First-principles data

At the HSE06 + SOC level, electrons in PbP7 (P21/c) shows an absolute Seebeck coefficient S(T = 600 K) at doping level N = 1e+18 cm⁻³ of -647 μV/K, an absolute Seebeck coefficient S(T = 600 K) at doping level N = 1e+19 cm⁻³ of -450 μV/K, an absolute Seebeck coefficient S(T = 600 K) at doping level N = 1e+20 cm⁻³ of -256 μV/K and an absolute Seebeck coefficient S(T = 600 K) at doping level N = 1e+21 cm⁻³ of -89 μV/K. According to HSE06 + SOC, electrons in CoSc7Br12 (R-3) (remark: The electrons are so heavy that they may hop rather than move in bands, which the calculation assumes) has an absolute Seebeck coefficient S(T = 600 K) at doping level N = 1e+18 cm⁻³ of 248 μV/K, an absolute Seebeck coefficient S(T = 600 K) at doping level N = 1e+19 cm⁻³ of -275 μV/K, an absolute Seebeck coefficient S(T = 600 K) at doping level N = 1e+20 cm⁻³ of -344 μV/K and an absolute Seebeck coefficient S(T = 600 K) at doping level N = 1e+21 cm⁻³ of -144 μV/K. At the HSE06 + SOC level, holes in La3BiO6 (R-3) shows an absolute Seebeck coefficient S(T = 600 K) at doping level N = 1e+18 cm⁻³ of 725 μV/K, an absolute Seebeck coefficient S(T = 600 K) at doping level N = 1e+19 cm⁻³ of 527 μV/K, an absolute Seebeck coefficient S(T = 600 K) at doping level N = 1e+20 cm⁻³ of 328 μV/K and an absolute Seebeck coefficient S(T = 600 K) at doping level N = 1e+21 cm⁻³ of 121 μV/K. At the r2SCAN + SOC level, positive charge carriers (holes) in Ba₂SeO₅ (I4mm, #107) (remark: The holes are so heavy that they may hop rather than move in bands, which the calculation assumes) shows an absolute Seebeck coefficient S(T = 600 K) at doping level N = 1e+18 cm⁻³ of 799 μV/K, an absolute Seebeck coefficient S(T = 600 K) at doping level N = 1e+19 cm⁻³ of 601 μV/K, an absolute Seebeck coefficient S(T = 600 K) at doping level N = 1e+20 cm⁻³ of 403 μV/K and an absolute Seebeck coefficient S(T = 600 K) at doping level N = 1e+21 cm⁻³ of 207 μV/K.